Computed values

r2SCAN meta-GGA run on amorphous InGaZnO4 (cooled at 3 K/ps), O atom (bonded to 3 In and 1 Ga; 3.88 Å from the defect) at interstitial H (charge +1; as a hydroxyl; nearest metals Ga at 2.5 Å, Ga at 2.6 Å, In at 2.6 Å, In at 2.7 Å and In at 2.7 Å) (remark: not checked against measurements; a learned potential made the glass; without the cell's charged background, about 0.2 eV higher per unit of positive charge; with the core hole its sign may differ) finished: initial-state chemical shift of the O 1s binding energy from its mean in the defect-free film = 0.28 eV, initial-state contribution to the O 1s binding energy shift, referenced to the same atom with no defect present = 0.07 eV